Calculated properties

Compound & Symmetry & Case & Method & Remark & Result & lab value \\
\hline
Bi4O4Se3 & Amm2 & - & HSEsol & - & enthalpy of formation -0.83 eV/atom & - \\
SnCu$_{2}$BaS$_{4}$ & P3$_{1}$21 & - & a search for surface states (r²SCAN+rVV10) & may differ on a face or cut of like energy & calculated energy depth to which empty surface states extend into the bandgap 0.00 eV; calculated energy by which filled surface states extend into the bandgap 0.00 eV; calculated part of the energy gap E$_{g}$ taken up by surface states 0.00 eV & - \\
AgSrBa & Pbca & - & r2SCAN & - & enthalpy of formation -0.17 eV/atom & - \\
Nb$_{3}$Gd$_{12}$AsO$_{28}$ & C2/m & - & r2SCAN & - & volume per atom 13.4 Å³/atom & - \\
W(N3)6 & P-3 & - & DD-RSH-CAM with spin-orbit coupling & - & calculated energy by which the lowest direct gap exceeds the band gap with the DD-RSH-CAM functional 0.02 eV & - \\
Sn$_{7}$Ag$_{24}$Pd & Imm2 & - & r2SCAN & - & volume per atom 18.5 Å³/atom & - \\
β-Mg$_{3}$As$_{2}$ & P$\bar{3}$m1 & - & HSE06 & - & calculated electronic band gap 1.52 eV & Mg3As2 (cubic, Ia-3): band gap 2.6 eV \\
AlAgS$_{2}$ & P3m1 & - & r2SCAN & - & shallow-acceptor binding energy (hydrogenic effective-mass model) 38.4 meV; acceptor Bohr radius 8.6 Å; hydrogenic donor binding energy 7.2 meV; hydrogenic donor radius 42.9 Å; static relative permittivity ε$_{r}$ screening a point charge 23.2 & - \\
Co$_{4}$Mn$_{3}$Ge$_{6}$ & Cmm2 & - & r2SCAN & - & enthalpy of formation -0.08 eV/atom & - \\
Ruddlesden-Popper Sr3Cr2O7 & I4/mmm & - & r²SCAN+U & - & enthalpy of formation -2.73 eV/atom & - \\
Hg2CdSeS2 & Cmc21 & (100) surface & r²SCAN+rVV10 & - & E$_{vac}$ − E$_{VBM}$ 5.42 eV & - \\
Sr16V7WO32 & P-1 & - & r²SCAN+U & the magnetic order is undecided & net magnetization 0.16 μB/atom & - \\
tetragonal Ag2BeGeTe4 & I-4, no. 82 & - & HSE06 & - & calculated electronic band gap 1.01 eV & - \\
V$_{2}$MnAg$_{2}$BaO$_{8}$ & P$\bar{3}$ & - & r²SCAN+U & - & enthalpy of formation -2.14 eV/atom & - \\
Al$_{2}$IrGd & Cmcm & - & r2SCAN & - & bulk elastic modulus 98 GPa & - \\
ScZr2Sb & P42/mmc & - & PBEsol & - & enthalpy of formation -0.49 eV/atom & - \\
MnMgB$_{2}$O$_{5}$ & P$\bar{1}$ & - & HSE06 & - & calculated direct band gap 5.08 eV & - \\
NiRhSb6 & C2/m & - & RPBE & - & hydrogen adsorption energy calculated with the RPBE functional 0.01 eV; sulfur adsorption energy calculated with the RPBE functional -0.184 eV; DFT-RPBE ΔΔE_ads(H − S) 0.19 eV & - \\
ErNi3Al9 & R32 & - & r2SCAN & - & rms electron velocity at the Fermi level 6.47 10⁵ m/s; a-axis plasma energy ħω_p 3.48 eV; ω$_{p}$,b 3.48 eV; plasma energy along the c direction 3.07 eV & - \\
CO & Pnma & - & r²SCAN+rVV10 & - & volume per atom 20.0 Å³/atom & - \\
InAg$_{6}$Sr$_{2}$ & Cmcm & - & r2SCAN & - & volume per atom 22.6 Å³/atom & - \\
Ga$_{2}$Nb$_{4}$C & Fd$\bar{3}$m & (110)-oriented surface & r2SCAN & - & surface formation energy 2.37 J/m^2 & - \\
CaMgO2 & R-3m & - & r²SCAN+rVV10 & - & G 93 GPa; elastic modulus (E) 227 GPa & - \\
Nd$_{4}$La$_{4}$O$_{7}$S$_{4}$ & Cm & - & r2SCAN & - & D$_{calc}$ 5.92 g/cm³; energy above the lowest-energy combination of other phases 33 meV per atom & - \\
Ca$_{4}$TeS$_{3}$ & I4/mmm & - & r2SCAN & - & volume per atom 25.6 Å³/atom & - \\
TaTe$_{5}$ & Cmcm & (010)-oriented surface & RPBE & - & hydrogen adsorption energy calculated with the RPBE functional 0.73 eV; chlorine adsorption energy calculated with the RPBE functional 0.20 eV; DFT-RPBE ΔΔE_ads(H − Cl) 0.53 eV & - \\
Pd$_{7}$Ti$_{3}$ & C2/m & (11$\bar{1}$)-oriented surface & r2SCAN & - & surface formation energy 2.00 J/m^2 & - \\
Zn$_{9}$Ni$_{4}$Y$_{11}$ & Cmmm & - & r2SCAN & - & enthalpy of formation -0.39 eV/atom & - \\
AlGaZnO$_{4}$ & Imma & - & r2SCAN & - & calculated electronic band gap 3.93 eV & - \\
Sn$_{5}$Ca$_{3}$Li$_{6}$ & Immm & - & r2SCAN & - & D$_{calc}$ 3.88 g/cm³; energy above the lowest-energy combination of other phases 49 meV per atom; E$_{coh}$ per atom 2.81 eV/atom; DOS at E$_{F}$ 0.32 per eV per atom & - \\
UCo2Si2 & I4/mmm & (105) surface & r2SCAN & - & electron work function 3.76 eV & - \\
CoSb3 & Im-3 & - & r2SCAN & - & calculated electronic band gap 0.43 eV & band gap 0.23 eV (skutterudite) \\